DFT results

| Formula | Space group | Case | Functional | Volume [Å³/atom] |
|---|---|---|---|---|
| trigonal Sn$_{4}$GeSi$_{3}$ | No. 156 | at 2 GPa | GFN1-xTB (tight binding) | 26.0 |
| tetragonal SrK$_{2}$Sb$_{2}$O$_{7}$ | No. 139 | - | optB88-vdW | 14.9 |
| orthorhombic FeC$_{4}$O$_{4}$ | No. 72 | -2% uniaxial strain along [100] | r2SCAN+rVV10 | 13.4 |
| Ti12FeCo3 | C2/m | -2% biaxial strain in the (001) plane | PET-OMat-S (machine-learned potential) | 14.6 |
| rhombohedral Rh$_{3}$CoP$_{4}$S$_{4}$ | No. 146 | - | DFT-PBEsol | 14.3 |
| cubic SnAgRhZr | No. 216 | - | LAK | 19.1 |
| tetragonal In$_{5}$Ti$_{4}$Zn | No. 123 | - | DFT-HSE06 | 19.2 |
| tetragonal Ni$_{2}$PtCu$_{5}$ | No. 139 | - | DFT-r2SCAN | 11.7 |